First-principles data

Formula & Space group & Functional & Optical reflectivity R at 450 nm [%] & Optical reflectivity R at 550 nm [%] & Optical reflectivity R at 633 nm [%] & Optical reflectivity R at 650 nm [%] \\
\hline
SrMgRh2Ga2 & P-3m1 & r²SCAN & 47 & 59 & 60 & 57 \\